We ran rev-vdW-DF2 on a 2D sheet of BiSb3S2Te4 [Pm] (1 layer) (remark: doubtful) and found that its ionization energy is 5.26 eV. We ran r²SCAN on a 2D sheet of RhPoBr and found that its ionization energy is 5.32 eV. When the (100) surface of FrAlPo2 [C2/c] (11.2 Å film) is calculated with HSE12, the ionization energy is 4.76 eV. When a (010)-oriented surface of CsK2Cl3 [Immm] (9.8 Å film) is calculated with r²SCAN, the ionization energy is 6.25 eV.